Simulation summary

Compound, Space group, System, Theory, Result
SeF6, Im-3m, under an applied pressure of 6 GPa, HSE06+D3, theoretical energy band gap 7.01 eV
Gd4PtHg2Ga, Pmmm, -, r2SCAN meta-GGA, atomic volume 24.2 Å³/atom
CoIrNi2Si4, Pmm2, -, DFT (PBEsol), ΔEf -0.57 eV atom⁻¹
SnSi6C3, R3m, -, r²SCAN+rVV10, atomic volume 14.6 Å³/atom